[HSE06] SiO2 on the polar faces of 4H-SiC (model 4), C atom (bonded to 3 Si at 2.00 to 2.01 Å; 0.0 Å from the defect's centre; 0.3 Å into the amorphous SiO2 from the interface at the Si face (0001) of 4H-SiC) at a C dangling bond (backed by three Si, a C adatom on the hollow site) (charge +1; 0.3 Å into the amorphous SiO2 from the interface at the Si face (0001) of 4H-SiC) in a stack (remark: one small model of the interface): carbon partial atomic charge (IAO scheme, ground state) = -0.44 e